Calculated properties

Within vdW-DF-cx+U+SOC, PtIrEu (space group Imma, orthorhombic) is found to have a density of electronic states g(E) within roughly 0.4 eV on either side of the Fermi level of 0.982 states/eV per atom, a maximum local spin moment of 6.670 Bohr magnetons and a largest absolute orbital contribution to an atom's magnetic moment of 0.097 Bohr magnetons.

Cerium incorporated on the yttrium sublattice in ThSi2-type yttrium disilicide (space group I41/amd, tetragonal) (1 in 10) was studied in AM05, where its density of electronic states g(E) within roughly 0.4 eV on either side of the Fermi level equals 0.623 states/eV per atom.

A neutral tin vacancy defect (5-fold site) in ordered BaMg2Sn1.5Ge0.5 (space group P-4m2, tetragonal) (30-atom cell) was studied in DFT (PBEsol), where its density of electronic states g(E) within roughly 0.4 eV on either side of the Fermi level equals 0.241 states/eV per atom.

Within mBEEF, a neutral selenium vacancy defect (site 2 of 2) in ordered PtS0.25Se0.5Te1.25 (space group P3m1, trigonal) (36-atom cell) is found to have a density of electronic states g(E) within roughly 0.4 eV on either side of the Fermi level of 0.379 states/eV per atom.

Ca substituting for Y in YB4 (space group P4/mbm) (1 in 8) was studied in SG4, where its density of electronic states g(E) within roughly 0.4 eV on either side of the Fermi level equals 0.122 states/eV per atom.

Ruthenium incorporated on the molybdenum sublattice in gamma-molybdenum monocarbide (space group P-6m2, hexagonal) (1 in 18) was studied in DFT (r2SCAN), where its density of electronic states g(E) within roughly 0.4 eV on either side of the Fermi level equals 0.194 states/eV per atom.

Within optB88-vdW, a neutral gallium-on-tin antisite defect in SnGaAg2Se4 (space group I-4, tetragonal) (40-atom cell) is found to have a density of electronic states g(E) within roughly 0.4 eV on either side of the Fermi level of 0.254 states/eV per atom.

Within HSE12s, a neutral hydrogen interstitial in Pd7Y (space group Fm-3m, cubic) (32-atom cell) (remark: doubtful) is found to have a density of electronic states g(E) within roughly 0.4 eV on either side of the Fermi level of 0.648 states/eV per atom.

Within r2SCAN+rVV10+SOC, lead incorporated on the indium sublattice in In2Ti5N3 (space group R-3m, rhombohedral) (1 in 8) is found to have a density of electronic states g(E) within roughly 0.4 eV on either side of the Fermi level of 0.519 states/eV per atom.

Ag substituting for Al in purple plague (AuAl2) (space group Fm-3m) (1 in 32) was studied in r2SCAN+SOC (remark: doubtful), where its density of electronic states g(E) within roughly 0.4 eV on either side of the Fermi level equals 0.313 states/eV per atom.

A neutral molybdenum vacancy defect (site 2 of 4) in Mo15Ta (space group Pm-3m, cubic) (32-atom cell) was studied in hybrid DFT (HSE06), where its density of electronic states g(E) within roughly 0.4 eV on either side of the Fermi level equals 0.471 states/eV per atom.

Cu substituting for Ni (next to 5 Co, 4 Ni and 3 Pd) in Co4Pd3Ni3 (space group Cm) (1 in 9) was studied in DFT (r2SCAN), where its density of electronic states g(E) within roughly 0.4 eV on either side of the Fermi level equals 0.943 states/eV per atom, its spin polarization near the Fermi level equals -71.56 %, its net spin magnetization integrated over the cell equals 32.18 Bohr magnetons and its maximum local spin moment equals 2.111 Bohr magnetons.

Silicon incorporated on the arsenic sublattice in AsP (space group P21/m, monoclinic) (1 in 16) was studied in HISS, where its density of electronic states g(E) within roughly 0.4 eV on either side of the Fermi level equals 0.069 states/eV per atom.

CaNb2Ir2 (space group I4/mmm) was studied in r2SCAN+SOC, where its density of electronic states g(E) within roughly 0.4 eV on either side of the Fermi level equals 0.493 states/eV per atom.

A neutral magnesium vacancy defect (site 1 of 7) in SnNiMg14 (space group Amm2, orthorhombic) (32-atom cell) was studied in hybrid DFT (HSE06), where its density of electronic states g(E) within roughly 0.4 eV on either side of the Fermi level equals 0.336 states/eV per atom.

PdPt3W2 (space group Pmm2, orthorhombic) was studied in DFT (PBEsol), where its density of electronic states g(E) within roughly 0.4 eV on either side of the Fermi level equals 0.518 states/eV per atom.

Within DFT-LDA, SnHf4C2Se (space group P-6m2, hexagonal) is found to have a density of electronic states g(E) within roughly 0.4 eV on either side of the Fermi level of 0.297 states/eV per atom.

Ti3NTe (space group Cmcm) was studied in optPBE-vdW, where its density of electronic states g(E) within roughly 0.4 eV on either side of the Fermi level equals 0.730 states/eV per atom.

Within DFT (PBEsol), yttrium incorporated on the lanthanum sublattice in CoRu3La2 (space group R-3m, rhombohedral) (1 in 8) is found to have a density of electronic states g(E) within roughly 0.4 eV on either side of the Fermi level of 1.317 states/eV per atom, a spin polarization near the Fermi level of -22.47 % and a maximum local spin moment of 0.901 Bohr magnetons.

Hafnium incorporated on the tungsten sublattice in Pt2CoW (space group I4/mmm, tetragonal) (1 in 9) was studied in r2SCAN+rVV10, where its density of electronic states g(E) within roughly 0.4 eV on either side of the Fermi level equals 0.861 states/eV per atom, its spin polarization near the Fermi level equals -37.70 %, its net spin magnetization integrated over the cell equals 13.61 Bohr magnetons and its maximum local spin moment equals 1.733 Bohr magnetons.

La4PtPd3 (space group Pmm2) was studied in optB88-vdW, where its density of electronic states g(E) within roughly 0.4 eV on either side of the Fermi level equals 0.780 states/eV per atom.

A neutral hydrogen interstitial in ZnAg2Sr (space group R3m, rhombohedral) (32-atom cell) was studied in HISS, where its density of electronic states g(E) within roughly 0.4 eV on either side of the Fermi level equals 0.353 states/eV per atom.

Scandium incorporated on the ruthenium sublattice in B2 RuTi (space group Pm-3m, cubic) (12.5% Sc) was studied in DFT (PBEsol), where its density of electronic states g(E) within roughly 0.4 eV on either side of the Fermi level equals 0.633 states/eV per atom.

Sn substituting for Ge (5-fold site) in ThIr2Ge2 (space group Cmme) (1 in 12) was studied in r2SCAN+rVV10, where its density of electronic states g(E) within roughly 0.4 eV on either side of the Fermi level equals 0.465 states/eV per atom.